{"compound": "(100) MnBaP surface", "space_group": "P4/nmm", "system": "film thickness 7.5 Å", "method": "HSE", "remark": "doubtful", "work function [eV]": 2.81}
{"compound": "copper molybdate-III", "system": "substitutional Zn on the Cu site, 1/4 substitution", "method": "r²SCAN", "remark": "not the ground state", "lattice constant a [Å]": 4.720, "lattice constant b [Å]": 4.856, "lattice constant c [Å]": 5.849, "mean distance from the doped site to its 4 nearest neighbours [Å]": 2.018, "change in volume per atom [%]": -0.575}
{"compound": "CdKCO3F", "space_group": "P-6c2", "system": "neutral Cd vacancy, 42-atom host supercell, chemical potentials taken from the elemental phases", "method": "r²SCAN+rVV10", "formation energy [eV]": 5.87}
{"compound": "Zn5Rh2La", "space_group": "Immm", "system": "substitutional In on the Zn site (9-fold site), 1/20 substitution", "method": "MS0", "density of states within about 0.4 eV of the Fermi level [states/eV per atom]": 0.459}